First-principles data

PBEsol gives the band of the O-H stretch of weakly hydrogen-bonded OH bonded to Si (one mode per cell) at the reacting site after the step O-H* + HfCl4 → O-HfCl3* + HCl on α-quartz SiO2(0001) (9.7 geminal silanols nm⁻²) (cell area 1.4 nm²) (remark: such values missed their lab check in r2SCAN+rVV10; the product may have lower forms) an ω_harm of 3597 cm-1. rev-vdW-DF2 predicts that the band of the antisymmetric Hf-O stretch of O bonded to three Hf and Mo (mixed with the symmetric Mo-F stretch of F bonded to Hf and Mo; the 2nd highest in wavenumber of 3 such; one mode per cell) at the reacting site after the step O-MoF5* + H2O → O-MoF4(OH)* + HF (earlier: MoF6 binds at O-H and loses F as HF) on hydroxylated (-111) face of monoclinic-phase HfO2 with singly coordinated OH at 2.3 nm⁻² and bridging OH at 2.3 nm⁻² (cell area 1.3 nm²) (remark: such values missed their lab check in r2SCAN+rVV10; other bonds also changed, which the equation doesn't show; the product may have lower forms) has an ω_harm of 524 cm-1.